heavily doped InP (F-43m) with 3.7% substitution of P by Ge ([Ge] = 7.3×10²⁰ cm⁻³), periodic array of neutral dopants, at the undoped r2SCAN+rVV10 lattice, no spin-orbit coupling; DFT-r2SCAN (remark: the same calculation in HSE06 missed its lab check); calculated hole-induced band gap change in the pristine host (jellium model, equal carrier density): 0.014 eV; blue shift of the absorption edge of the undoped host at the same hole concentration in jellium: 0.373 eV; optical effective mass of the undoped host with the same number of holes in a jellium background: 0.520 m0; unscreened plasmon energy of the undoped host at matched hole density in a homogeneous neutralizing background: 1.39 eV
3C-SiC (space group F-43m) with 1.56% of the C atoms replaced by As (7.6×10²⁰ cm⁻³), periodic array of neutral dopants, at the undoped r2SCAN lattice, no spin-orbit coupling; HSE06 on r²SCAN geometries (remark: not checked against measurements); shift of the lowest split CBM level upon doping: -0.253 eV; spectral weight of the lowest level of the split conduction band edge: 33 %; doping-induced energy shift of the second level from the bottom of the split CB edge manifold: -0.012 eV; spectral weight carried by the second-lowest level arising from the conduction-band-edge splitting: 66 %
reaction AlH(dmap)* → Al(dmap)* + H* on Al/Ni-terminated NiAl(110), dmap: 1-dimethylamino-2-propoxide; r²SCAN+rVV10//rev-vdW-DF2 (remark: this method puts whole depositions too far uphill); ΔE_rxn (species adsorbed separately): -0.15 eV
polar orthorhombic (Pca21) ZrO2 with Ga on 6.25% of the cation sites and compensating vacancies on 1.56% of the O sites, (001) film at +2% biaxial strain, one quasi-random Zr30Ga2O63 cell, single domain, axis 1 the long one and 3 along the polarization as counted from fluorite; DFT-PBEsol (remark: not checked against measurements); e33: -1.80 C/m²; e31: -2.32 C/m²; e32: -1.90 C/m²; e15: -0.47 C/m²; e24: 0.85 C/m²
reaction RuCl3Br(g) + e⁻ → RuCl2Br⁻(g) + Cl(g); r²SCAN-D4//ωB97X-D3(BJ) (remark: not checked against measurements; a ground state's spin is unsure); thermodynamic energy threshold E_thr at 0 K: -0.76 eV
silicon in P63/mmc, hexagonal, Al_Si at the (0001) I3 (T2) stacking fault, charge -1, relative to its site in the bulk; r²SCAN (VASP) (remark: not checked against measurements); segregation energy in a hexagonally stacked layer 1.2 Å from the fault centre: 0.024 eV; E_site at d = 2.0 Å from the fault center (cubic layer): 0.031 eV; E_site at d = 4.3 Å from the fault center (cubic layer): 0.030 eV; segregation energy in a hexagonally stacked layer 5.1 Å from the fault centre: 0.023 eV; segregation energy in a hexagonally stacked layer 13.8 Å from the fault centre: 0.000 eV
non-crystalline In–Ga–Zn oxide with [In]:[Ga]:[Zn] = 4:2:3, O atom (neighbours Zn at 1.94 Å (which has 4 O), Ga at 2.06 Å (5 O), Zn at 2.12 Å (5 O), In at 2.30 Å (5 O); 3.25 Å from the defect) at an O vacancy (charge 0; the missing O was bonded to 3 In and 1 Zn; nearest metals In at 1.8 Å, Zn at 1.8 Å, In at 2.5 Å, In at 3.1 Å and Zn at 3.6 Å); r²SCAN ΔSCF (remark: not checked against measurements; a learned potential made the glass); O 1s BE shift vs. mean O BE of the defect-free film: -0.29 eV
aqueous cleavage of the Ge-O bond of Ge(GeH3)3-OH (a cluster model of germanium) by H2O2 (keeping its O-O bond), 3 further explicit waters, etchant at 1 mol/L, associative path; PBE0-D3(BJ)/SMD//B3LYP-D4 (remark: this method missed its lab check; the change with temperature is unreliable); common logarithm of the transition-state theory (TST) rate per bond per second in 1 molar etchant at 80 °C: -3.9
m-Hf0.5Zr0.5O2 (-101) slab in vacuum (P21/c, 5 cation layers), Hf and Zr in alternate planes, bare; HSE06 on r²SCAN+rVV10 geometries (remark: not checked against measurements); surface energy γ (mean of both faces): 1.41 J/m²; E − E(bulk monoclinic P21/c): 614.5 meV per cation; absolute electrostatic potential energy difference between the vacuum regions on either side of the slab: 0.04 eV
near-interface arsenic vacancy at the Al2O3/In0.5Ga0.5As(001) interface with cation termination, 7.9 Å into the In0.5Ga0.5As from interface 2, the lower cation-terminated (001) face of In0.5Ga0.5As against Al2O3, at a site bonded to 2 Ga + 2 In; DFT-r2SCAN (remark: one site in one model; shallow levels aren't counted); charge state stable throughout the band gap of In0.5Ga0.5As: 1 e
monoclinic HfO2 in P21/c, Zr on Hf's site next to a vacancy of O, charge 0, on the O site with 4 Hf at 2.14 to 2.25 Å; DFT-r2SCAN (remark: the vacancy's electrons may be shared out unevenly); QTAIM charge of a single Hf atom 3.8 Å away from the defect centre: 2.65 e; QTAIM charge of a single O atom 3.8 Å away from the defect centre: -1.30 e; QTAIM charge of a single O atom 4.6 Å away from the defect centre: -1.29 e
interstitial H near the interface of HfO2 on Si(001), 0.6 Å into the Si from interface 1, the upper (001) face of Si against HfO2, bonded to 1 O at charge +1, bonded to 1 Hf + 1 Si at charge -1, Fermi level at the VBM of Si, against H2 molecules; DFT-r2SCAN (remark: one site in one model; not checked against measurements); E_f (q = 0): 1.16 eV; E_f (q = -1): 1.41 eV
(CH3)3CNH2 on the (111) surface of iridium precovered with 11.6 fluorine atoms per nm², 1.03 nm² cell; optB88-vdW//rev-vdW-DF2 (remark: the same calculation in rev-vdW-DF2 missed its lab check on clean surfaces); adsorption energy ΔE_ads (exothermic negative): -3.53 eV; ΔΔE_ads vs. clean surface (positive = weaker binding): -1.91 eV
a-InGaO (In:Ga = 1:5), Ga atom (bonded to 4 O; to 5 O without the defect; 3.53 Å from the defect) at an O vacancy (charge +2; the missing O was bonded to 4 Ga; nearest metals Ga at 2.2 Å, Ga at 2.2 Å, Ga at 2.5 Å, Ga at 2.7 Å and Ga at 3.5 Å); DFT-r2SCAN (remark: not checked against measurements; a learned potential made the glass; without the cell's charged background, about 0.2 eV higher per unit of positive charge; with the core hole its sign may differ); Ga 1s XPS binding energy shift (initial-state approximation) referenced to the mean of all Ga sites in the defect-free film: 0.51 eV; initial-state chemical shift of the Ga 1s XPS binding energy from the same atom's defect-free value: 0.47 eV
anosovite-type tantalum(V) nitride, molybdenum interstitial (Mo_i); r²SCAN with HSE06 band edges (remark: a lower state may be missing); zero-phonon line for hole capture in charge state +2: 1.40 eV; reorganisation energy λ for hole capture by a centre of charge +2: 0.36 eV; average vibrational quantum for hole capture by a center of charge +2: 55 meV; lower bound on the Huang–Rhys factor S for hole capture in charge state +2: 6.5; crossing-point barrier for nonradiative multiphonon hole capture by the center in charge state +2: 0.77 eV; luminescence band width at 300 K for capture of a hole by the defect with charge +2: 0.37 eV
gas-phase reaction GaMe2(OEt) → GaMe2 + OEt; PBE0-D3(BJ); d_reactant(Ga-O), leaving ligand: 1.793 angstrom; cumulative Wiberg-Mayer bond order of the leaving ligand to the remaining fragment: 0.85; relaxed force constant of the bond that breaks: 340 N/m; Bader fragment charge of the leaving ligand before dissociation: -0.67 e; non-ZPE-corrected dissociation energy to fragments in their unrelaxed geometries: 406 kJ/mol
the reaction RuO(chd)* → Ru(chd)* + O* on Ru(10-11), chd: 1,3-cyclohexadiene; optB88-vdW//rev-vdW-DF2 (remark: the same calculation in rev-vdW-DF2 missed its lab check); activation energy (Ea) relative to the adsorbed reactant state: 0.37 eV
BaPtSb in P-6m2, hexagonal, r2SCAN structure; DFT-HSE06 (remark: without dispersion, so weakly bound layers or chains may lie too far apart); average carrier speed at the Fermi level: 8.04 ×10⁵ m/s
ZrC in Fm-3m, dissolved Cu, rich limits set by the pure elements or spontaneous vacancies, ignoring other compounds; optB86b-vdW on r²SCAN geometries (remark: the same calculation in r2SCAN missed its lab check; this route is in doubt); activation energy for Zr-vacancy-mediated diffusion at equilibrium under Zr-rich conditions, referenced to the most stable site: 13.09 eV; equilibrium Ea for Zr-vacancy-assisted diffusion from the ground-state site, C-rich: 9.53 eV
single Zn atom on bicrystalline freestanding monolayer h-BN, 21.8° tilt boundary, 5-7 ring structure with N-N bonds; r²SCAN+rVV10 (remark: this method missed its lab check); binding strength at the deepest site, measured from the isolated atom (positive if bound): 0.19 eV; ETS − E_free atom for penetration through the sheet: 2.67 eV; energy relative to bulk Zn at its deepest site: 1.49 eV; E_f of the penetration transition state (μ_Zn = bulk Zn): 4.35 eV; energy at the most stable site relative to an adatom on the pristine sheet: -0.05 eV; transition-state energy of through-layer migration, adatom on the pristine layer as reference: 2.81 eV
tungsten in Im-3m, cubic, free-standing (110) nanofilm (thickness 0.45 nm), 2 atomic layers, 300 K, current along [1-1-1]; RPBE on rescaled r²SCAN geometries (remark: not checked against measurements); width-normalized ballistic conductance at ΔEF = -0.2 eV: 8.32 G₀/nm; width-normalized ballistic conductance at ΔEF = -0.1 eV: 8.33 G₀/nm; width-normalized ballistic conductance at ΔEF = +0.1 eV: 8.46 G₀/nm; width-normalized ballistic conductance at ΔEF = +0.2 eV: 8.36 G₀/nm
non-crystalline In–Ga–Zn oxide with [In]:[Ga]:[Zn] = 1:3:2, O atom (bonded to 1 In and 2 Ga; 2.35 Å from the defect) at interstitial H (charge +1; as a hydroxyl; nearest metals Zn at 2.4 Å, In at 2.4 Å, Zn at 2.5 Å, Zn at 2.7 Å and Zn at 2.7 Å); LAK on r²SCAN geometries (remark: such values missed their lab check; a learned potential made the glass); ¹⁷O quadrupolar coupling constant C_Q: 4.95 MHz
SrHg2Sn2 in C2/m, monoclinic, r2SCAN structure, axes b < c < a; LAK + Boltzmann transport with a constant mean free path (remark: the same calculation in r2SCAN missed its lab check); Hall carrier density at 295 K from the absolute value of the average Hall coefficient: 3.11 ×10²² cm⁻³; μH(295 K) per nm of mean free path: 0.455 cm2/V·s
tetragonal (P42/nmc) Hf0.5Zr0.5O2 with Ce on 6.25% of the cation sites, clamped to the polar phase's (001) plane at -3% biaxial strain, in its own lowest orientation, one quasi-random Hf15Zr15Ce2O64 cell; DFT (LDA) (remark: not checked against measurements); mean high-frequency relative permittivity: 5.58
CH2C* dissociation into CH2* and C* on Mo(110); harmonic transition-state theory on RPBE//rev-vdW-DF2; log10 of the forward rate coefficient in s⁻¹ at 200 °C: 0.7; log10 of the forward rate coefficient in s⁻¹ at 300 °C: 2.9; log10 of the forward rate coefficient in s⁻¹ at 400 °C: 4.4; log₁₀(k_−1/s⁻¹), reverse step, per site with θ = 1 for each reacting adsorbate, T = 300 °C: 1.3
amorphous SiO2 with a free OH density of 1.4 nm⁻², etch step (*O)3SiF + HF(g) → (*O)2SiF2 + *OH (HF breaking the Si-O back bond, with a neighbouring group of the surface as the proton's relay), at the Si that starts bonded to F at 1.58, O at 1.62, O at 1.64 and O at 1.66 Å, whose 1.62 Å bond breaks, 1.45 nm² cell; RPBE//r²SCAN+rVV10 (remark: r2SCAN+rVV10 missed its lab check on barriers; one patch of a glass that a learned potential made; one site of one small amorphous model; the surface is metastable, as it has a lower form); forward barrier from the adsorbed state: 1.75 eV; E(TS) − E(separated reactants): 1.65 eV; backward activation energy Ea,b: 2.12 eV
an isolated pair of neutral Cs and W atoms, lowest electronic state found, positive if the W end is positive; scalar-relativistic r²SCAN; dipole moment μ at an interatomic distance of 0.9 Å: -5.41 D; dipole moment μ at an interatomic distance of 1 Å: -4.26 D; dipole moment μ at an interatomic distance of 1.1 Å: -2.92 D; dipole moment μ at an interatomic distance of 1.2 Å: -1.73 D; dipole moment μ at an interatomic distance of 1.3 Å: -1.07 D; dipole moment μ at an interatomic distance of 1.4 Å: -0.63 D
the aqueous oxidation of the Si-As bond of Si(OH)3-AsH2 (a cluster model of arsenic-doped silicon) by H2O2, 3 further explicit waters, etchant at 1 mol/L, an alternative to the lowest path found, multistep oxidation; ωB97M-V/SMD//B3LYP-D4 (remark: this method missed its lab check; probably too high, as this functional overestimates saddles with a long O-O bond); largest free energy barrier at 25 °C measured from the reactants or any preceding minimum: 125.3 kJ/mol
bare rutile SnO2(110), O atom (in ClMoO2; bonded to Mo, and to Sn of the surface) of the adsorbed product of the step MoO2Cl2 → MoO2Cl* + Cl*, coverage 0.78 per nm²; r²SCAN ΔSCF on r²SCAN+rVV10 geometries (remark: its lab check passed, but had no case like this; the product may have lower forms); initial-state O 1s chemical shift referenced to the substrate signal: 0.61 eV
single B atom inserted into amorphous Ta2N, in one cell, at the highest saddle of the easiest endless path, with nearby atoms N 1.61, Ta 2.30, Ta 2.39, Ta 2.49, Ta 2.67, Ta 2.68 Å away; DFT-r2SCAN (remark: a learned potential made the glass); Bader atomic charge q(B): 0.14 e; est. partial vol. of B: 0.3 Å³; largest shift in a host atom's position (one tantalum atom): 2.04 angstrom
titanium monosilicide in Pnma, orthorhombic, free-standing (010) nanofilm (thickness 1.09 nm), 6 atomic layers, 300 K, current along [001]; RPBE on rescaled r²SCAN geometries (remark: not checked against measurements); width-normalized ballistic conductance at ΔEF = -0.2 eV: 4.57 G₀/nm; width-normalized ballistic conductance at ΔEF = -0.1 eV: 3.41 G₀/nm; width-normalized ballistic conductance at ΔEF = +0.1 eV: 4.89 G₀/nm; width-normalized ballistic conductance at ΔEF = +0.2 eV: 5.14 G₀/nm
an extra Ag atom in amorphous Ta40W35Si25, relaxed from the largest voids, mean over sites; DFT-r2SCAN (remark: a learned potential made the glass); net atomic charge of Ag from Bader analysis, saddle point of the easiest hop: -0.82 e; volume of the Bader basin of Ag at the easiest hop's saddle: 17.7 Å³; m_Ag at the transition state (TS) of the lowest-barrier hop: 0.0 μB; NN distance of Ag (saddle point, lowest-barrier hop): 2.36 angstrom